Within r2SCAN, a neutral Ga vacancy defect (site 3 of 4) in InGa4Sb5 (space group Cm, no. 8) (30-atom host supercell, chemical potentials taken from the elemental phases) (remark: doubtful: it includes the strain energy of another functional's geometry) is found to have an E_form of 2.32 eV.

Within LDA, neutral Sn on the Ge site in GeSiCSn (space group Pmn2_1, no. 31) (supercell of 32 atoms) is found to have a calculated energy gap between occupied and unoccupied states of 0.000 eV.

Within PBEsol, a neutral N vacancy defect (next to 4 Si) in SnSi5N8 (space group R-3m, no. 166) (supercell of 28 atoms) (remark: doubtful: the moment doesn't fit the electron count, so bands are partly filled on this k-mesh) is found to have a calculated widest DOS gap near the Fermi level E_F of 0.711 eV and a calculated energy gap between occupied and unoccupied states of 0.000 eV.

Within PBEsol, C14 Laves phase NbFe2(10-10) (space group P6_3/mmc, no. 194) (8.1 Å slab) is found to have a density of states within about 0.2 eV of the Fermi energy of 1.517 states/eV per atom, a spin polarization near E_F of -8.65 % and a maximum local spin moment of 2.073 Bohr magnetons.